A neutral Cu-on-Nb antisite (3-fold site) in Nb2CuCS2 (P3m1) (24-atom cell, from the pure elements) was studied in TM (remark: doubtful: it includes the strain energy of another functional's geometry), where its energy of formation equals 3.62 eV. A neutral Sb-on-As antisite (next to 4 Al) in InAl3As3Sb (P3m1) (32-atom cell, from the pure elements) was studied in HSE06, where its energy of formation equals 0.67 eV. Within r²SCAN+D4, a neutral Cd-site vacancy in ordered Cd₀.₅Hg₀.₂₅Zn₀.₂₅Se (Amm2, No. 38) (32-atom cell, μi = μi(pure element)) is found to have an energy of formation of 3.36 eV. Within PBEsol, a neutral native Ti interstitial in titanium(III) sulfide (Ti₂S₃) (P3̄1c, No. 163) (40-atom simulation cell, Ti-rich chemical potentials) is found to have an energy of formation of -1.67 eV. Within LDA, a neutral Sb-site vacancy (site 1 of 3) in In₂GaAl₃Sb₆ (P1, No. 1) (36-atom cell, μi = μi(pure element)) (remark: doubtful: it includes the strain energy of another functional's geometry) is found to have an energy of formation of 3.06 eV. Within r²SCAN+D3(BJ), a neutral Na-site vacancy in ordered Cs₁.₅Na₁.₅As (R3̄m, No. 166) (32-atom cell, μi = μi(pure element)) is found to have an energy of formation of 1.26 eV. Within PBEsol, a neutral Hf-site vacancy (10-fold site) in Hf₂FeSi₂ (C2/m, No. 12) (30-atom cell, μi = μi(pure element)) is found to have an energy of formation of 4.15 eV. A neutral Hf antisite on the Sn site in ordered Hf₀.₅Zr₀.₅SnS₄ (C2/m, No. 12) (24-atom cell, μi = μi(pure element)) was studied in revTPSS (remark: doubtful: it includes the strain energy of another functional's geometry), where its energy of formation equals -3.60 eV. Within PBEsol, a neutral S antisite on the Cd site in Pb₂CdSSe₂ (I4mm, No. 107) (30-atom cell, μi = μi(pure element)) is found to have an energy of formation of 2.26 eV. A neutral W-site vacancy in WNi₆Ga (P4/mmm, No. 123) (32-atom cell, μi = μi(pure element)) was studied in MS0 (remark: doubtful: it includes the strain energy of another functional's geometry), where its energy of formation equals 1.15 eV. Within PET-OMat-S+D3(BJ) (machine-learned potential), a neutral interstitial Ar atom in RbGeF₂Cl (P2₁/m, No. 11) (40-atom cell, μi = μi(pure element)) is found to have an energy of formation of 0.84 eV. Within r2SCAN, a neutral Si-site vacancy (next to 4 Si and 8 Ti) in ordered Zr₀.₅Ti₁.₅VSi₃ (Pm, No. 6) (24-atom cell, μi = μi(pure element)) is found to have an energy of formation of 1.73 eV. A neutral Ge-site vacancy (next to 3 Ge and 1 Si) in ordered Sn₀.₁₂₅Ge₀.₆₂₅Si₀.₂₅ (Pmm2, No. 25) (32-atom cell, μi = μi(pure element)) was studied in LAK (remark: doubtful: it includes the strain energy of another functional's geometry), where its energy of formation equals 3.27 eV. A neutral Al-site vacancy in Ca₆Al₂O (C2/m, No. 12) (36-atom cell, μi = μi(pure element)) was studied in MACE-MPA-0 (machine-learned potential), where its energy of formation equals 1.20 eV. A neutral Cr-site vacancy in Ta₂CrB₆ (P6/mmm, No. 191) (36-atom cell, μi = μi(pure element)) was studied in LDA (remark: doubtful: it includes the strain energy of another functional's geometry), where its energy of formation equals 0.29 eV. A neutral In vacancy (4-fold site) in Ba2Ag3In6 (P31m) (33-atom cell, from the pure elements) was studied in PBEsol, where its energy of formation equals 1.23 eV. Within PBEsol, a neutral interstitial H atom in Sr₂MgIr₄Ge₃ (P4̄m2, No. 115) (30-atom cell, μi = μi(pure element)) is found to have an energy of formation of -0.10 eV. A neutral interstitial H atom in PdCuTe₄ (P2/m, No. 10) (24-atom cell, μi = μi(pure element)) was studied in HSE06 (remark: doubtful: it includes the strain energy of another functional's geometry), where its energy of formation equals 0.79 eV. A neutral Se-site vacancy in YInSe₃ (R3̄, No. 148) (30-atom cell, μi = μi(pure element)) was studied in LDA (remark: doubtful: it includes the strain energy of another functional's geometry), where its energy of formation equals 2.33 eV. A neutral As-site vacancy (next to 1 Al and 3 Ga) in ordered Ga₀.₅Al₀.₅As₀.₇₅Sb₀.₂₅ (P3m1, No. 156) (32-atom cell, μi = μi(pure element)) was studied in MACE-MPA-0+D3(BJ) (machine-learned potential), where its energy of formation equals 3.03 eV. A neutral H-site vacancy (site 2 of 2) in K₄H₃F (I4/mmm, No. 139) (32-atom cell, μi = μi(pure element)) was studied in mBEEF (remark: doubtful: it includes the strain energy of another functional's geometry), where its energy of formation equals 1.41 eV. Within optB88-vdW, a neutral Ru antisite on the Al site (next to 10 Al and 1 Ru) in RuNiAl₁₂ (Amm2, No. 38) (42-atom cell, μi = μi(pure element)) (remark: doubtful: it includes the strain energy of another functional's geometry) is found to have an energy of formation of -1.96 eV. Within LDA, a neutral As-site vacancy in rock-salt uranium arsenide (32-atom simulation cell, As-rich chemical potentials) (remark: doubtful: it includes the strain energy of another functional's geometry) is found to have an energy of formation of 4.47 eV. A neutral O interstitial in BaMoSbO6 (P312) (27-atom cell, from the pure elements) was studied in HSE06 (remark: doubtful: it includes the strain energy of another functional's geometry), where its energy of formation equals -0.31 eV. A neutral P antisite on the In site in ordered In₀.₂₅Ga₀.₅Al₀.₂₅P (Pmm2, No. 25) (32-atom cell, μi = μi(pure element)) was studied in MACE-MPA-0 (machine-learned potential), where its energy of formation equals 1.76 eV. A neutral O interstitial in Cu6SnO8 (Fm-3m) (30-atom cell, from the pure elements) was studied in HSE06 (remark: doubtful: it includes the strain energy of another functional's geometry), where its energy of formation equals 1.78 eV. Within SevenNet-l3i5 (machine-learned potential), a neutral interstitial H atom in iridium monoboride (IrB) (P6₃/mmc, No. 194) (32-atom simulation cell, Ir-rich chemical potentials) (remark: doubtful: it relaxed to a cell whose proportions differ from the given one's by over 8%) is found to have an energy of formation of 1.06 eV. A neutral Ti-site vacancy (next to 12 Ti) in Ti₃Cu (P4/mmm, No. 123) (32-atom simulation cell, Cu-rich chemical potentials) was studied in PET-OMAD-S (machine-learned potential), where its energy of formation equals 2.26 eV. A neutral Ca-site vacancy in Ca₂NiAgC (P4/mmm, No. 123) (30-atom cell, μi = μi(pure element)) was studied in r2SCAN, where its energy of formation equals 2.80 eV. Within r²SCAN+rVV10, a neutral O-site vacancy (3-fold site) in In₆ReO₁₂ (R3̄, No. 148) (38-atom cell, μi = μi(pure element)) (remark: doubtful: it includes the strain energy of another functional's geometry) is found to have an energy of formation of 3.77 eV. Within PBEsol, a neutral Sc-site vacancy (site 1 of 3) in YSc₆N₇ (Immm, No. 71) (28-atom cell, μi = μi(pure element)) is found to have an energy of formation of 9.87 eV. A neutral interstitial H atom in K₂NaInP₂ (C2/c, No. 15) (24-atom cell, μi = μi(pure element)) was studied in LDA (remark: doubtful: it includes the strain energy of another functional's geometry), where its energy of formation equals 0.78 eV.